Computed values

crystal	space group	theory	result
CrRu2	No. 8	DFT (r2SCAN)	mean Bader effective charge QB of Cr 0.70 e; mean Bader effective charge QB of Ru -0.35 e
Nb4In2CN	No. 164	DFT (r2SCAN)	mean Bader effective charge QB of Nb 1.18 e; mean Bader effective charge QB of In -0.52 e; mean Bader effective charge QB of C -1.89 e; mean Bader effective charge QB of N -1.77 e
K5TcO4Cl2	No. 38	DFT (r2SCAN)	mean Bader effective charge QB of K 0.85 e; mean Bader effective charge QB of Tc 2.09 e; mean Bader effective charge QB of O -1.16 e; mean Bader effective charge QB of Cl -0.84 e
ZrIBr2	No. 40	r2SCAN+rVV10	mean Bader effective charge QB of Zr 1.79 e; mean Bader effective charge QB of I -0.53 e; mean Bader effective charge QB of Br -0.63 e
HfZrTiNi4As4	Pm	DFT (r2SCAN)	mean Bader effective charge QB of Hf 1.62 e; mean Bader effective charge QB of Zr 1.64 e; mean Bader effective charge QB of Ti 1.42 e; mean Bader effective charge QB of Ni -0.21 e; mean Bader effective charge QB of As -0.96 e
RbGe3NbO9	No. 188	DFT (r2SCAN)	mean Bader effective charge QB of Rb 0.91 e; mean Bader effective charge QB of Ge 2.52 e; mean Bader effective charge QB of Nb 2.99 e; mean Bader effective charge QB of O -1.27 e
CuRuTeO6	No. 15	r2SCAN+U	mean Bader effective charge QB of Cu 1.32 e; mean Bader effective charge QB of Ru 1.90 e; mean Bader effective charge QB of Te 3.33 e; mean Bader effective charge QB of O -1.09 e
KLiZn2Cl6	C2/c	r2SCAN+rVV10	mean Bader effective charge QB of K 0.86 e; mean Bader effective charge QB of Li 0.90 e; mean Bader effective charge QB of Zn 1.20 e; mean Bader effective charge QB of Cl -0.69 e
CoTaSe4	No. 31	r2SCAN+rVV10	mean Bader effective charge QB of Co 0.46 e; mean Bader effective charge QB of Ta 1.84 e; mean Bader effective charge QB of Se -0.58 e
SrCuCr2O8	No. 2	r2SCAN+U	mean Bader effective charge QB of Sr 1.71 e; mean Bader effective charge QB of Cu 1.36 e; mean Bader effective charge QB of Cr 2.17 e; mean Bader effective charge QB of O -0.93 e
C14H18BrNO3	No. 2	r2SCAN+rVV10	mean Bader effective charge QB of C 0.26 e; mean Bader effective charge QB of H 0.07 e; mean Bader effective charge QB of O -1.20 e; mean Bader effective charge QB of N -1.27 e; mean Bader effective charge QB of Br -0.12 e
NaHgPO4	No. 63	DFT (r2SCAN)	mean Bader effective charge QB of Na 0.90 e; mean Bader effective charge QB of Hg 1.14 e; mean Bader effective charge QB of P 3.85 e; mean Bader effective charge QB of O -1.47 e
Cr2Te4O11	P21/c	r2SCAN+U	mean Bader effective charge QB of Cr 1.93 e; mean Bader effective charge QB of Te 2.41 e; mean Bader effective charge QB of O -1.23 e
Sc3InO2	No. 59	DFT (r2SCAN)	mean Bader effective charge QB of Sc 1.63 e; mean Bader effective charge QB of In -2.00 e; mean Bader effective charge QB of O -1.45 e
CrMoSiO6	No. 102	r2SCAN+U	mean Bader effective charge QB of Cr 1.93 e; mean Bader effective charge QB of Mo 2.68 e; mean Bader effective charge QB of Si 3.33 e; mean Bader effective charge QB of O -1.32 e
LaNi2PN	No. 63	DFT (r2SCAN)	mean Bader effective charge QB of La 1.74 e; mean Bader effective charge QB of Ni 0.24 e; mean Bader effective charge QB of P -0.70 e; mean Bader effective charge QB of N -1.51 e